First-principles data

Task: estimate the SevenNet-l3i5 (machine-learned potential) result for IrNbPb2O6 (space group #225).
Answer: volume per atom 13.4 Å³/atom